Calculated properties

crystal; case; method; remark; ΔE_vac (adsorbate-covered minus adsorbate-free surface) [eV]
clean Cu2O(111); reacted SiCl4 (split into Cl3Si (on Cu and O) and Cl (on Cu)), adsorbate coverage of 0.81 per nm²; r²SCAN on r²SCAN+rVV10 geometries; "another termination may be more stable; the surface is metastable, as it has a lower form; includes a rearrangement of the slab; other products may be lower"; -0.08
amorphous SiO2 after drying, with 1.4 free OH/nm² and exposed, strained Si centers; intact adsorbed CoCp(CO)2, adsorbate coverage of 0.69 per nm²; r²SCAN on r²SCAN+rVV10 geometries; "one small patch, and a learned potential made the glass; the surface is metastable, as it has a lower form; at best metastable, as a reacted form is lower"; -1.08
amorphous HfO2 with 6.7 F per nm²; intact adsorbed MeOH, coverage 0.84 per nm²; r²SCAN on r²SCAN+rVV10 geometries; "one small patch, and a learned potential made the glass; the surface is metastable, as it has a lower form; a bond of the surface opens"; -0.54
hydroxylated α-Al2O3(0001), with 15.3 bridging OH per nm²; intact adsorbed (3-aminopropyl)triethoxysilane, coverage 0.73 per nm²; r²SCAN on r²SCAN+rVV10 geometries; -; -0.53
AlN(0001) slab with three F adatoms per four first-layer Al atoms; intact adsorbed BCl3, adsorbate coverage of 1.00 per nm²; r²SCAN on r²SCAN+rVV10 geometries; "the slab has an unscreened polarization field; a bond of the surface opens"; 0.74